DFT results

Within r2SCAN, the point defect Zn_Hf in hafnium carbide (space group Fm-3m) (remark: not checked against measurements) is found to have a solution energy (against bulk Zn and bulk Hf) of 6.66 eV.